DFT-HSE06 predicts that AgSnGeO$_{5}$ [#15] has a calculated band gap of 2.2 eV.

DFT-r2SCAN predicts that V$_{5}$Zn [#65] has a volume of 13 Å³ per atom.

DFT-r2SCAN predicts that ScCoIrGa [#216] has a mean Bader basin volume (Sc) of 9.2 Å³, a mean Bader basin volume (Co) of 13.6 Å³, a mean Bader basin volume (Ir) of 22.0 Å³ and a mean Bader basin volume (Ga) of 12.7 Å³.

DFT-r2SCAN gives Sc6Rh5Ge [Immm] a calculated band gap of 0.0 eV.